Calculated properties

Formula, Symmetry, Case, Theory, Remark, Magnetization M [μB per atom], observed
hexagonal Co3Ge2, P-6m2, -, PBE, -, 0.39, -
BaSrCuWO6, I-4, -, PBEsol, -, 0.08, -
PdNi5, C2/m, -, PBE, -, 0.60, -
tetragonal iron trigallide(001) surface, P42/mnm, d_slab = 16.2 Å, LDA, -, 0.12, -
orthorhombic ZrTiFe2H2(010) surface, Amm2, d_slab = 9.0 Å, r2SCAN, doubtful, 0.33, -
MgCuAl2, -, "thin (001)-oriented layer, around 14 angstroms thick, outermost aluminum swapped out for titanium", PBE, -, 0.16, -
trigonal H2FeO2, P-3m1, "2D form, number of layers: 3", rev-vdW-DF2, -, 0.80, -
rhombohedral iron carbide, R-3c, -, PBE, -, 1.31, "Fe3C (cementite, Pnma): saturation moment per atom = 1.2 μB (291 K, average per Fe atom at 18 C)"
hexagonal iron selenide, -, -, PBE, -, 1.18, -
monoclinic MnFeB8, P2/m, -, r2SCAN, -, 0.05, -
tetragonal MgNi2O4, I41/a, -, PBEsol, -, 0.29, -
Fe3Pt, -, "(111) film, about 9 Å thick", PBE, -, 2.20, -